First-principles data

With HSE06 on r2SCAN geometries, we obtain for an O atom (bonded to 1 In, 1 Ga and 1 Zn; 2.58 Å from the defect) at an O vacancy holding one H (charge -1; as H on metal; the missing O was bonded to 1 In, 2 Ga and 1 Zn; nearest metals Zn at 1.6 Å, Ga at 2.0 Å, Ga at 2.1 Å, In at 2.5 Å and Ga at 2.9 Å) in In-Ga-Zn oxide (amorphous, 2:3:1 metal atomic ratio) (remark: such values missed their lab check; a learned potential made the glass; it may ionize in a larger cell; metals trap two of the electrons, and in HSE06 such forms are almost never as stable as charge +1) a quadrupole coupling C_Q of ¹⁷O of 5.84 MHz.

Calculations on an O atom (bonded to 2 Ga and 1 Zn at 1.80 to 1.97 Å) in In-Ga-Zn oxide (amorphous, 1:2:1 metal atomic ratio) (sample 8, generated by quenching, no defect introduced) with LAK on r2SCAN geometries (remark: such values missed their lab check; a learned potential made the glass) yield a quadrupole coupling C_Q of ¹⁷O of 5.17 MHz.

With r2SCAN, we obtain for an O atom (bonded to 2 In, 1 Ga and 1 Zn; 3.22 Å from the defect) at an O vacancy with one H 2.4 Å away (charge -1; as H on metal; the missing O was bonded to 3 In and 1 Ga; the metals nearest to the vacant site are Ga at 1.4 Å, In at 1.9 Å, In at 2.1 Å, In at 2.5 Å and Ga at 3.4 Å) in InGaZnO4 in the amorphous phase (remark: such values missed their lab check; a learned potential made the glass; it may ionize in a larger cell; metals trap two of the electrons, and in HSE06 such forms are almost never as stable as charge +1) a quadrupole coupling C_Q of ¹⁷O of 2.20 MHz and a field-gradient asymmetry η of 0.79.

Calculations on an O atom (bonded to 4 In at 2.14 to 2.22 Å) (the lower in coupling of 2 such) in amorphous In-Zn-O with In:Zn = 5:1 (sample 3, generated by quenching, no defect introduced) with r2SCAN with semicore states (remark: such values missed their lab check; a learned potential made the glass) yield a quadrupole coupling C_Q of ¹⁷O of -1.85 MHz.

Calculations on an O atom (bonded to 1 In, 1 Ga and 1 Zn; 3.19 Å from the defect) at an O vacancy holding one H (charge -1; as H on metal; the missing O was bonded to 1 Ga and 3 Zn; nearest metals Zn at 1.5 Å, Ga at 1.7 Å, Zn at 2.0 Å, Zn at 2.3 Å and Ga at 3.5 Å) in amorphous In-Ga-Zn oxide (In:Ga:Zn = 1:3:6) with LAK on r2SCAN geometries (remark: such values missed their lab check; a learned potential made the glass; metals trap two of the electrons, and in HSE06 such forms are almost never as stable as charge +1) yield a quadrupole coupling C_Q of ¹⁷O of 5.20 MHz.

Calculations on an O atom (bonded to 3 In; 3.66 Å from the defect) at an O vacancy holding one H (charge +1; as H on metal; the missing O was bonded to 1 In and 3 Ga; nearest metals Ga at 1.9 Å, Ga at 1.9 Å, Ga at 2.2 Å, In at 2.3 Å and Ga at 3.4 Å) in amorphous In-Ga-O with In:Ga = 1:2 with LAK on r2SCAN geometries (remark: such values missed their lab check; a learned potential made the glass) yield a quadrupole coupling C_Q of ¹⁷O of 4.07 MHz.

With LAK on r2SCAN geometries, we obtain for an O atom (bonded to 2 In, 1 Ga and 1 Zn; 3.67 Å from the defect) at interstitial H (charge -1; as a hydroxyl; nearest metals Zn at 2.7 Å, In at 2.7 Å, In at 3.1 Å, Zn at 3.2 Å and Ga at 3.3 Å) in In-Ga-Zn oxide (amorphous, 1:4:1 metal atomic ratio) (remark: such values missed their lab check; a learned potential made the glass; metals trap two of the electrons, and in HSE06 such forms are almost never as stable as charge +1) a quadrupole coupling C_Q of ¹⁷O of -2.92 MHz.

Calculations on an O atom (bonded to 2 Ga and 2 Zn; 3.04 Å from the defect) at interstitial H (charge -1; as H on metal; nearest metals Ga at 1.6 Å, Zn at 2.1 Å, Ga at 2.9 Å, Zn at 3.0 Å and Zn at 3.3 Å) in amorphous Ga-Zn-O with Ga:Zn = 1:1 with r2SCAN (remark: such values missed their lab check; a learned potential made the glass; usually not the lowest form at this charge) yield a quadrupole coupling C_Q of ¹⁷O of 2.78 MHz and a field-gradient asymmetry η of 0.33.

With r2SCAN with semicore states, we obtain for an O atom (bonded to 1 In, 1 Ga and 2 Zn at 1.83 to 2.32 Å) in In-Ga-Zn oxide (amorphous, 2:1:2 metal atomic ratio) (sample 7, generated by quenching, no defect introduced) (remark: such values missed their lab check; a learned potential made the glass) a quadrupole coupling C_Q of ¹⁷O of -3.84 MHz.

Calculations on an O atom (bonded to 2 Ga and 1 Zn; 3.39 Å from the defect) at an O vacancy (charge 0; the missing O was bonded to 1 Ga and 2 Zn; nearest metals Ga at 1.5 Å, Zn at 1.6 Å, Zn at 2.5 Å, Ga at 3.2 Å and Ga at 3.5 Å) in amorphous Ga-Zn-O with Ga:Zn = 5:1 with r2SCAN (remark: such values missed their lab check; a learned potential made the glass) yield a quadrupole coupling C_Q of ¹⁷O of 5.78 MHz and a field-gradient asymmetry η of 0.59.

Calculations on an O atom (bonded to 2 In and 1 Zn; to 3 In and 1 Zn without the defect; 3.10 Å from the defect) at an O vacancy with one H 2.0 Å away (charge -1; as H on metal; the missing O was bonded to 1 In, 1 Ga and 1 Zn; the metals nearest to the vacant site are Zn at 1.6 Å, Ga at 1.7 Å, In at 2.3 Å, Zn at 3.4 Å and In at 3.4 Å) in In-Ga-Zn oxide (amorphous, 5:1:6 metal atomic ratio) with LAK on r2SCAN geometries (remark: such values missed their lab check; a learned potential made the glass; it may ionize in a larger cell; metals trap two of the electrons, and in HSE06 such forms are almost never as stable as charge +1) yield a quadrupole coupling C_Q of ¹⁷O of 3.74 MHz.

With r2SCAN, we obtain for an O atom (bonded to 3 Ga; 1.59 Å from the defect) at interstitial H (charge +1; as a hydroxyl; nearest metals Ga at 2.3 Å, Ga at 2.5 Å, Ga at 2.6 Å, Ga at 3.0 Å and Ga at 3.2 Å) in amorphous In-Ga-O with In:Ga = 1:5 (remark: such values missed their lab check; a learned potential made the glass) a quadrupole coupling C_Q of ¹⁷O of 2.87 MHz and a field-gradient asymmetry η of 0.22.

Calculations on an O atom (bonded to 4 In; 2.40 Å from the defect) at an O vacancy holding two H (charge 0; as two H on metals; the missing O was bonded to 3 In and 1 Ga; nearest metals In at 2.1 Å, Ga at 2.2 Å, In at 2.3 Å, In at 2.4 Å and In at 3.3 Å) in amorphous In-Ga-O with In:Ga = 3:1 with HSE06 on r2SCAN geometries (remark: such values missed their lab check; a learned potential made the glass) yield a quadrupole coupling C_Q of ¹⁷O of 3.91 MHz.

Calculations on an O atom (bonded to 3 Zn at 1.85 to 1.89 Å) in amorphous Ga-Zn-O with Ga:Zn = 1:2 (sample 7, generated by quenching, no defect introduced) with LAK on r2SCAN geometries (remark: such values missed their lab check; a learned potential made the glass) yield a quadrupole coupling C_Q of ¹⁷O of 3.63 MHz.

With r2SCAN, we obtain for an O atom (bonded to 2 Ga and 1 Zn; to 1 Ga and 2 Zn without the defect; 2.25 Å from the defect) at an O vacancy (charge +2; the missing O was bonded to 2 Ga and 2 Zn; nearest metals Ga at 1.9 Å, Zn at 2.4 Å, Ga at 2.4 Å, Zn at 2.5 Å and Zn at 3.6 Å) in In-Ga-Zn oxide (amorphous, 2:1:3 metal atomic ratio) (remark: such values missed their lab check; a learned potential made the glass; includes a lasting rearrangement of the glass) a quadrupole coupling C_Q of ¹⁷O of 5.42 MHz and a field-gradient asymmetry η of 0.56.

With r2SCAN, we obtain for an O atom (bonded to 4 In; 3.01 Å from the defect) (the lower in coupling of 2 such) at an O vacancy with one H 2.9 Å away (charge -1; as H on metal; the missing O was bonded to 3 In and 1 Zn; the metals nearest to the vacant site are In at 1.9 Å, In at 2.1 Å, Zn at 2.2 Å, In at 2.2 Å and In at 3.6 Å) in In-Ga-Zn oxide (amorphous, 4:1:1 metal atomic ratio) (remark: such values missed their lab check; a learned potential made the glass; it may ionize in a larger cell; metals trap two of the electrons, and in HSE06 such forms are almost never as stable as charge +1) a quadrupole coupling C_Q of ¹⁷O of 1.53 MHz and a field-gradient asymmetry η of 0.76.

Calculations on an O atom (bonded to 1 Ga and 2 Zn; 3.01 Å from the defect) at an O vacancy holding one H (charge -1; as H on metal; the missing O was bonded to 1 In, 1 Ga and 1 Zn; nearest metals Ga at 1.7 Å, In at 2.2 Å, Zn at 2.4 Å, Zn at 3.1 Å and Zn at 3.2 Å) in amorphous In-Ga-Zn oxide (In:Ga:Zn = 1:1:2) with HSE06 on r2SCAN geometries (remark: such values missed their lab check; a learned potential made the glass; it may ionize in a larger cell; metals trap two of the electrons, and in HSE06 such forms are almost never as stable as charge +1) yield a quadrupole coupling C_Q of ¹⁷O of 4.94 MHz.

With r2SCAN, we obtain for an O atom (bonded to 2 In and 2 Zn; 3.41 Å from the defect) at an O vacancy holding one H (charge +1; as H on metal; the missing O was bonded to 1 In and 2 Zn; nearest metals Zn at 1.7 Å, Zn at 1.9 Å, In at 2.2 Å, Zn at 3.3 Å and Zn at 3.5 Å) in amorphous In-Zn-O with In:Zn = 1:1 (remark: such values missed their lab check; a learned potential made the glass) a quadrupole coupling C_Q of ¹⁷O of 2.34 MHz and a field-gradient asymmetry η of 0.25.

With LAK on r2SCAN geometries, we obtain for an O atom (bonded to 4 In and 1 Zn; 2.33 Å from the defect) at an O vacancy holding one H (charge -1; as H on metal; the missing O was bonded to 3 In; nearest metals In at 1.7 Å, In at 2.3 Å, In at 2.5 Å, In at 3.0 Å and In at 3.0 Å) in amorphous In-Zn-O with In:Zn = 2:1 (remark: such values missed their lab check; a learned potential made the glass; the structure isn't a minimum in HSE06; it may ionize in a larger cell; metals trap two of the electrons, and in HSE06 such forms are almost never as stable as charge +1) a quadrupole coupling C_Q of ¹⁷O of -1.91 MHz.

With LAK on r2SCAN geometries, we obtain for an O atom (bonded to 4 Zn; 3.57 Å from the defect) at an O vacancy (charge +2; the missing O was bonded to 1 In and 2 Zn; nearest metals Zn at 2.2 Å, In at 2.2 Å, Zn at 2.2 Å, Zn at 2.5 Å and Zn at 2.8 Å) in amorphous In-Zn oxide (In:Zn = 1:3) (remark: such values missed their lab check; a learned potential made the glass) a quadrupole coupling C_Q of ¹⁷O of 2.22 MHz.

With HSE06 on r2SCAN geometries, we obtain for an O atom (neighbours Zn at 1.94 Å (which has 4 O), Zn at 2.02 Å (4 O), Zn at 2.13 Å (3 O), In at 2.15 Å (5 O); 2.59 Å from the defect) at an O vacancy (charge 0; the missing O was bonded to 1 In and 3 Zn; nearest metals Zn at 1.5 Å, Zn at 1.6 Å, Zn at 1.6 Å, In at 2.4 Å and Zn at 3.6 Å) in In-Ga-Zn oxide (amorphous, 1:1:4 metal atomic ratio) (remark: such values missed their lab check; a learned potential made the glass; the sign means little, as η is near 1) a quadrupole coupling C_Q of ¹⁷O of -2.35 MHz and a field-gradient asymmetry η of 0.90.

With HSE06 on r2SCAN geometries, we obtain for an O atom (bonded to 1 In and 2 Ga; to 2 In and 2 Ga without the defect; 3.22 Å from the defect) at interstitial H (charge -1; as a hydroxyl; nearest metals Ga at 2.4 Å, In at 2.8 Å, In at 3.0 Å, In at 3.2 Å and Ga at 3.2 Å) in In-Ga-Zn oxide (amorphous, 3:2:1 metal atomic ratio) (remark: such values missed their lab check; a learned potential made the glass; it may ionize in a larger cell; metals trap two of the electrons, and in HSE06 such forms are almost never as stable as charge +1; includes a lasting rearrangement of the glass) a quadrupole coupling C_Q of ¹⁷O of 5.06 MHz.

With LAK on r2SCAN geometries, we obtain for an O atom (bonded to 1 Ga and 2 Zn; 2.72 Å from the defect) at an O vacancy (charge 0; the missing O was bonded to 1 Ga and 3 Zn; nearest metals Zn at 1.4 Å, Zn at 1.8 Å, Zn at 1.9 Å, Ga at 3.0 Å and Zn at 3.4 Å) in amorphous Ga-Zn oxide (Ga:Zn = 1:5) (remark: such values missed their lab check; a learned potential made the glass; includes a lasting rearrangement of the glass) a quadrupole coupling C_Q of ¹⁷O of 2.98 MHz.

With r2SCAN with semicore states, we obtain for an O atom (bonded to 3 In and 1 Zn at 1.98 to 2.26 Å) in amorphous In-Zn-O with In:Zn = 1:2 (sample 3, generated by quenching, no defect introduced) (remark: such values missed their lab check; a learned potential made the glass) a quadrupole coupling C_Q of ¹⁷O of -2.42 MHz.